Simulation summary

crystal  space group  case  method  remark  result
Cu native-oxide surrogate, Cu$_2$O(100) with 5.6 bridging OH per square nanometer  -  reaction CoCp2 → Co(C5H5)* + C5H5* (CoCp2 = bis(cyclopentadienyl)cobalt), 1.43 nm² cell  rev-vdW-DF2//r2SCAN+rVV10  not checked against measurements  reaction energy (from the separated reactants to the adsorbed products) 1.12 eV
the aqueous oxidation of the Si-Si bond of Si(AsH2)(SiH3)(OH)-SiH3 (a cluster model of silicon with arsenic) by peracetic acid  -  3 further explicit waters, etchant at 1 mol/L, multistep oxidation  ωB97M-V/SMD//B3LYP-D4  this method missed its lab check; the change with temperature is unreliable  Gibbs energy barrier at 80 °C (largest rise from the reactants or any minimum reached first) 98.4 kJ/mol; log10 of the Eyring rate per bond in s⁻¹ (80 °C, 1 mol/L of etchant) -1.7
aqueous oxidation of the Si-Si bond of SiH2(OH)-Si(SiH3)2GeH3 (a cluster model of SiGe) by peracetic acid  -  3 further explicit waters, etchant at 1 mol/L, an alternative to the lowest path found, one-step oxidation  r2SCAN-D4/SMD//B3LYP-D4  this method missed its lab check  Gibbs energy barrier at 25 °C (largest rise from the reactants or any minimum reached first) 54.7 kJ/mol
zb-AlN:Zn,Hf with Zn on 12.5% and Hf on 12.5% of cation sites  -  stress-free, one quasi-random Al36Zn6Hf6N48 cell  r2SCAN+rVV10  not checked against measurements  energy relative to the wurtzite phase 27.8 meV per formula unit
gas-phase reaction e + (SiH$_3$)$_2$O → SiH$_2$(OSiH$_3$) + H⁺ + 2e  -  -  CCSD(T)//ωB97X-D3(BJ)  not checked against measurements  thermochemical threshold energy at 0 K 17.56 eV
hydroxylated anatase TiO2(001), with 4.7 terminal OH per nm², after replacing 0.8 OH per nm² by Br  -  1.28 nm² cell  r2SCAN+rVV10  a rebuilt layer, which a real surface needn't reach  highest occupied level of the slab's upper half (relative to vacuum) -7.88 eV; lowest unoccupied level of the slab's upper half (relative to vacuum) -5.46 eV
solid Hf(C8H8F3)2Cl2 (C8H8F3 has SMILES FC(F)(F)CC[c-]1cccc1)  -  molecular crystal, space group C2/c, 2 formula units per primitive cell, hypothetical packing copied from the Zr analogue  r2SCAN+rVV10//rev-vdW-DF2  the same calculation in rev-vdW-DF2 missed its lab check on differences between like compounds  static sublimation energy (no vibrations) 170.5 kJ/mol; sublimation enthalpy at 298 K (estimated as the static energy minus 2RT) 165.5 kJ/mol
an isolated pair of neutral Ru and Hg atoms  -  lowest electronic state found, relative to the separate atoms  scalar-relativistic ωB97M-V  not checked against measurements  interaction energy (0.4 Å apart) 7947.1 eV; interaction energy (0.45 Å apart) 5531.5 eV; interaction energy (0.5 Å apart) 3955.0 eV; interaction energy (0.6 Å apart) 2175.5 eV; interaction energy (0.7 Å apart) 1259.4 eV; interaction energy (0.8 Å apart) 740.6 eV
Al  Fm-3m  free-standing 1.2 nm thick (100) film, 6 atomic layers  RPBE on rescaled r2SCAN geometries  -  density of states at the Fermi level 0.425 states/(eV atom)
LiPtGa$_2$  #225  -  RPBE + Boltzmann transport  the same calculation in r2SCAN missed its lab check  electron mean free path at 295 K, as ρλ over the phonon-limited resistivity 10.3 nm; current-weighted electron mean free path at 295 K 10.8 nm
trigonal yttrium oxyfluoride  -  point defect $\mathrm{C_{Y}}$  r²SCAN  -  Bader charge of the C atom (defect charge +1) 2.33 e; Bader charge of the C atom (defect charge -1) 1.11 e; Bader charge of the C atom (defect charge -2) 0.49 e; Bader charge of the C atom (defect charge -3) -0.07 e
Cu substituted at the W position in non-crystalline Ru$_{46}$W$_{28}$N$_{26}$  -  mean over sites  RPBE on r2SCAN geometries  not checked against measurements; a learned potential made the glass; only 2 sites gave a value; sites were chosen for an easy hop of the host's atom  binding energy to a neighbouring W vacancy (positive if they attract) -0.18 eV
clean (110) surface of NiAl  -  C atom (bonded to O and 2 C, and to Ni of the surface; one of 2 alike) of intact adsorbed hexafluoroacetylacetone (enol), coverage 1.08 per nm²  r2SCAN+rVV10  -  bond length C-O 1.48 Å; shortest bond length C-C 1.48 Å; longest bond length C-C 1.52 Å; bond length C-Ni (to the surface) 2.01 Å; height above the adsorbate-free surface's top heavy atom 1.8 Å
bulk LaF3  P-3c1  etch reaction LaF3(s) + 3 Hacac(g) → La(acac)3(g) + 3 HF(g)  r2SCAN+rVV10  -  overall reaction energy per atom removed 3.93 eV
CCHCHCO* → CCHCHC* + O* on Rh(111)  -  -  optB88-vdW//rev-vdW-DF2  not checked against measurements  reaction energy (each species adsorbed separately) 0.02 eV
AlN in non-crystalline form  -  one H2O molecule, at one cell's lowest site, centred 2.48 Å from the nearest atom of the undisturbed glass, closest contact H to N 1.62 Å  rev-vdW-DF2 on r2SCAN+rVV10 geometries  not checked against measurements; a learned potential made the glass; bonds of the glass change; for the intact gas, which may also react with the glass  solution energy (from the free gas, negative if bound) -0.22 eV
(101)-oriented α-cristobalite SiO$_2$ with a single-silanol surface concentration of 4.9 × 10¹⁴ cm⁻²  -  O atom (in C9H21HfO3; bonded to C and Hf; accepting an H bond from O; one of 3 alike) of the adsorbed product of the step O-H* + Hf(OiPr)4 → O-Hf(OiPr)3* + iPrOH, coverage 0.61 per nm²  HSE06 ΔSCF on r2SCAN+rVV10 geometries  its lab check passed, but had no case like this; the product may have lower forms  core-level O 1s binding energy (from the vacuum level of the adsorbate-free surface, calibrated to one measured line) 536.64 eV; core-level O 1s binding-energy shift (relative to the substrate's own line) -1.32 eV
hydroxylated α-Al2O3(0001), with 15.3 bridging OH per nm²  -  reaction (O)2AlEt* + H2O → (O)2Al(OH)* + C2H6 (co-reactant's ligand exchange; following O-H* + AlEt3 → O-AlEt2* + C2H6 and then O-H* + O-AlEt2* → (O)2AlEt* + C2H6; the grafted Al is bonded to one Al, two O and one OH of the surface), 1.37 nm² cell  r2SCAN+rVV10  the saddle covers only a later part of the step  lower bound on the transition state's imaginary frequency 698 cm-1
4H-silicon carbide  -  point defect $\mathrm{Ag_{i}}$, in the lowest form on its migration path  PBEsol  a rival form or path lies close; not checked against measurements  relaxation volume (charge +1, Fermi level at the valence band top) 18.5 Å³; relaxation volume (charge +1, Fermi level at the conduction band bottom) 18.7 Å³
gas-phase dissociative electron attachment e⁻ + CuCp(NH3) → Cu(NH3)⁻ + Cp  -  -  ωB97M-V//ωB97X-D3(BJ)  not checked against measurements  thermochemical threshold energy at 0 K 3.02 eV
antiperovskite Sc3AlC  Pm-3m  r2SCAN structure  LAK + Boltzmann transport with a constant mean free path  the same calculation in r2SCAN missed its lab check  apparent carrier density from the size of the mean Hall coefficient at 295 K 0.0659 ×10²² cm⁻³; Hall mobility at 295 K per nm of mean free path 6.37 cm²/(V s)
zinc blende Ge$_{0.5}$Si$_{0.5}$  -  point defect $\mathrm{W_{Ge}}$, ordered model, neutral, 2 unpaired electrons  PBEsol (partly with r2SCAN force constants) + T-matrix  not checked against measurements; leaves out scattering by the defect's spin or reorientation; from a small supercell, whose images affect the defect strongly; the real, disordered material conducts heat much less well  resonant phonon-scattering frequency 1.9 THz
a free-standing (100) film of 12 cation layers cut from polar orthorhombic (Pmn21) HfO2  -  indexed on a 3.4 × 5.1 × 3.8 Å cell, bare  r2SCAN+rVV10  not checked against measurements  polar displacement in the film's middle as a share of the bulk's (along the bulk's direction) 100 %; polar displacement of the cations relative to the anions in the film's middle (in-plane magnitude) 0.314 Å; polar displacement of the cations relative to the anions in the film's middle (out-of-plane magnitude) 0.000 Å
amorphous indium zinc oxide with an atomic In:Zn ratio of 5:1  -  In atom (neighbours O at 2.10, 2.15, 2.16, 2.16 and 2.19 Å; nearest metal In at 2.93 Å; 2.15 Å from the defect) at an O vacancy (charge +1; the missing O was bonded to 4 In; nearest metals In at 1.9 Å, In at 2.1 Å, In at 2.4 Å, In at 2.9 Å and In at 3.7 Å)  r²SCAN  not checked against measurements; a learned potential made the glass; it may ionize in a larger cell; this method's Ga and In couplings were 30 to 70% too small in two measured radicals; the isotropic part lacks core polarization; this form is never the stable one in HSE06  isotropic ¹¹⁵In hyperfine coupling 477 MHz; principal ¹¹⁵In hyperfine value (smallest in size) 451 MHz; principal ¹¹⁵In hyperfine value (middle in size) 455 MHz; principal ¹¹⁵In hyperfine value (largest in size) 525 MHz
gas-phase dissociative electron attachment e⁻ + AlMe2I → AlMeI⁻ + CH3  -  -  CCSD(T)//ωB97X-D3(BJ)  not checked against measurements  thermochemical threshold energy at 0 K 1.63 eV
a-In-Al-O with an In:Al atomic ratio of 2:1  -  -  r²SCAN  a learned potential made the glass; not checked against measurements  share of In atoms with coordination number 4 5 %; share of In atoms with coordination number 5 44 %; share of In atoms with coordination number 6 49 %; share of In atoms with coordination number 7 2 %
Mg and Ta co-doped wurtzite AlN (16.7% and 8.33% of cation sites, respectively)  -  (0001) film at -2% biaxial strain, one quasi-random Al36Mg8Ta4N48 cell, single domain  PBEsol  not checked against measurements  elastic constant C11 342 GPa; elastic constant C12 152 GPa; elastic constant C13 114 GPa; elastic constant C33 315 GPa; elastic constant C44 85 GPa
clean (110) facet of W  -  MoO2Cl2 adsorbed on a full inhibitor layer of aniline (bound by aniline → C6H6N* + ½ H2; 2.0 per nm²), 1.48 nm² cell  transition-state theory on optB88-vdW//r2SCAN+rVV10  not checked against measurements; with estimated vibrations  Arrhenius activation energy of molecular desorption (400 °C) 3.93 eV; log10 of the rate constant of molecular desorption in s⁻¹ (250 °C) -19.9; log10 of the rate constant of molecular desorption in s⁻¹ (400 °C) -11.4; log10 of the rate constant of molecular desorption in s⁻¹ (550 °C) -6.1
a-InGaZnO$_4$ (low density, 4.75 g/cc)  -  O atom (of a hydroxyl; neighbours Zn at 1.96 Å (which has 4 O), Zn at 2.02 Å (4 O), In at 2.52 Å (5 O); H at 0.963 Å; 0.96 Å from the defect) at interstitial H (charge +1; as a hydroxyl; nearest metals Zn at 2.6 Å, Zn at 2.6 Å and In at 3.1 Å)  r²SCAN  not checked against measurements; a learned potential made the glass; without the cell's charged background, about 0.2 eV higher per unit of positive charge; with the core hole its sign may differ  initial-state O 1s binding-energy shift (relative to its element's mean in the defect-free film) 1.20 eV; initial-state O 1s binding-energy shift (relative to the same atom without the defect) 1.79 eV
ZrO$_2$:(Al,F) in the polar Pca2₁ phase, 3.12% cation-site Al and 1.56% anion-site F  -  stress-free, one quasi-random Zr31AlO63F cell, single domain, axis 1 the long one and 3 along the polarization as counted from fluorite  r2SCAN+rVV10  -  clamped-ion piezoelectric constant e33 0.62 C/m²; internal-strain part of the piezoelectric constant e33 -2.27 C/m²; clamped-ion elastic constant C33 424 GPa
Re  P63/mmc  W on Re's site  RPBE on r2SCAN geometries  not checked against measurements  solution energy (against bulk W) 0.51 eV
Y–Sc co-doped polar o-phase HfO$_2$ (Pca2_1) with Y on 6.25% and Sc on 6.25% of cation sites, compensated by vacancies on 3.12% of O sites  -  stress-free, one quasi-random Hf28Y2Sc2O62 cell, uniform polarization reversal through the tetragonal structure  r2SCAN+rVV10  this method missed its lab check; real films switch at far lower fields  intrinsic coercive field from the path's steepest slope (forward) 10.2 MV/cm; intrinsic coercive field from the path's steepest slope (backward) 7.9 MV/cm